Computed values

Within B3LYP-D4/C-PCM with no outer waters, Cd(C10H12N2O8)(H2O)²⁻ (aq) (distorted pentagonal bipyramidal, singlet, ligand bound by 2 amine N and 4 carboxyl O; ligand, in any protonation state: ethylenediaminetetraacetate) is found to have a length of the shortest bond between Cd and a carboxyl O of the ligand of 2.311 Å, a max r(Cd–O) for bound carboxyl O of 2.402 Å, a r_min(Cd–N_amine) of 2.460 Å, a longest Cd–N bond to the ligand's amino group of 2.466 Å and a Cd–OH₂ distance of 2.448 Å.
Within ωB97M-V/SMD//B3LYP-D4 with no outer waters, aqueous [Mn(C2H5O7P2)(OH)(H2O)3]⁻ (octahedral, quintet, ligand bound by 2 phosphoryl O, protonated at alcohol O and phosphoryl O; ligand, in any protonation state: 1-hydroxyethane-1,1-diphosphonate) is found to have a Mn partial atomic charge (IAO) of 1.67 e, a ligand IAO charge, 1-hydroxyethane-1,1-diphosphonate of -2.29 e, a mean IAO partial charge on the H₂O ligands of 0.06 e, an IAO fragment charge of the hydroxido ligand of -0.55 e, an IAO charge on the most positive H of 0.440 e and a spin density condensed to the manganese atom of 3.85.
the F-43m phase of BP with Si-for-B substitution at 6.25% of the B positions (doping level 2.7×10²¹ cm⁻³) (periodic array of neutral dopants, at the undoped r2SCAN lattice, no spin-orbit coupling) was studied in TASK on r2SCAN geometries (remark: not checked against measurements), where its Fermi level relative to the conduction band minimum of the undoped host at the same electron concentration with a jellium background equals 0.500 eV.
A tungsten vacancy next to hydrogen at an interstitial site in 2H-WS2 (2H polytype, at the measured lattice, charge -2, Cs symmetry, local vibrational mode: the highest of 3, mainly a stretch of S-H) was studied in RPBE, where its vibrational frequency in the harmonic approximation equals 2488 cm⁻¹.